Computed values

* LaScO₃ (P3m1): r²SCAN calculated density 5.595 g/cm³, ⟨dNN⟩ 2.233 Å, lattice constant a 3.696 Å, cell parameter along the c axis 17.45 Å, average nearest-neighbor distance at the 4-coordinate Sc site 2.149 Å; vs experiment: LaScO3 (perovskite, Pnma): density 5.786 g/cm³ (from unit-cell volume)
* MnFeNi₂ (Pmmm): GGA-PBEsol calculated density 8.746 g/cm³, ⟨dNN⟩ 2.458 Å, lattice constant a 2.478 Å, length of lattice vector b 3.533 Å, cell parameter along the c axis 4.949 Å, average nearest-neighbor distance at the 12-coordinate Ni site 2.484 Å
* Mo₄InSe₈ (F-43m), uniaxial strain ε = +1.5% along [110]: GGA-PBEsol calculated density 6.925 g/cm³, ⟨dNN⟩ 2.491 Å, minimum distance from In to its nearest neighbors 2.534 Å, longest In–X distance (X = first-shell neighbor) 2.536 Å
* ordered Mg₀.₅Zn₀.₅Te (P3m1): GGA-PBE calculated density 4.482 g/cm³, ⟨dNN⟩ 2.719 Å, lattice constant a 4.476 Å, cell parameter along the c axis 22.09 Å, average nearest-neighbor distance at the 4-coordinate Mg site 2.788 Å